According to transition-state theory on optB88-vdW//r²SCAN+rVV10, the reaction ZrCp(NMe2)3 → Zr(NMe2)3* + C5H5* (ZrCp(NMe2)3 = (cyclopentadienyl)tris(dimethylamido)zirconium) on bare TiN(100) (1.16 nm² cell, gas at 10 Pa) (remark: r2SCAN+rVV10 missed its lab check on sticking probabilities; crowded by its periodic images; from a constrained structure, not a true saddle; the product can fall back, so it assumes a further step that takes 1 s; with estimated vibrations) has a log10 of the net rate per site in s⁻¹ at 150 °C, ignoring competing reactions of -0.5, a log10 of the net rate per site in s⁻¹ at 250 °C, ignoring competing reactions of 0.1, a log10 of the net rate per site in s⁻¹ at 350 °C, ignoring competing reactions of -1.8 and a log10 of the net rate per site in s⁻¹ at 450 °C, ignoring competing reactions of -4.0.
According to r²SCAN+rVV10, the reaction C2F3O2* + H2 → CF3COOH + H* at a full inhibitor layer of CF3COOH (bound by CF3COOH + OH* → C2O2F3* + H2O; 3.4 per nm²) on amorphous SiO₂ with 4.1 OH/nm² (1.45 nm² cell) (remark: this method missed its lab check on layers' densities and losses; one patch of a glass that a learned potential made; the slab has a lower form) has a ΔE‡ (from the adsorbed state) of 1.86 eV, an ETS relative to the separated reactants of 1.77 eV, a ΔE, separated reactants → adsorbed products of 0.54 eV, a ΔE_rxn (separated reactants → separated products) of 1.09 eV and a byproduct desorption energy, E_des of 0.55 eV.
According to transition-state theory on rev-vdW-DF2//r²SCAN+rVV10, the reaction HfCp(NMe2)3 → Hf(C5H5)(NMe2)2* + NMe2* (HfCp(NMe2)3 = (cyclopentadienyl)tris(dimethylamido)hafnium) at a full inhibitor layer of octylphosphonic acid (bound by OctPO3H2 → PC8H18O3* + ½ H2; 5.4 per nm²) on bare Cu(111) (1.48 nm² cell, gas at 10 Pa) (remark: not checked against measurements; a structure isn't fully relaxed; a surface atom is drawn up, over an unknown barrier; from a constrained structure, not a true saddle; its electronic state is in doubt; with estimated vibrations) has an Arrhenius activation energy of the surface reaction starting from the adsorbed state at 250 °C of 3.94 eV, a log10[k(250 °C)/s⁻¹] for the adsorbed precursor state reacting of -28.2 and a decadic logarithm of the reaction probability per incident molecule at 250 °C of -43.5.
At the optB88-vdW//r²SCAN+rVV10 level, the reaction [C4H9S]* + Mo(NMe2)4 → NMe2* + [C4H9S]Mo(NMe2)3 (Mo(NMe2)4 = tetrakis(dimethylamido)molybdenum) at a full inhibitor layer of butanethiol (bound by BuSH → C4H9S* + ½ H2; 6.1 per nm²) on clean W(110) surface (1.48 nm² cell) (remark: not checked against measurements; a structure isn't fully relaxed; an inhibitor lifts off the surface, over an unknown barrier; from a constrained structure, not a true saddle; its electronic state is in doubt) shows an ETS relative to the separated reactants of 7.45 eV and a ΔE‡ (from the adsorbed state) of 8.07 eV.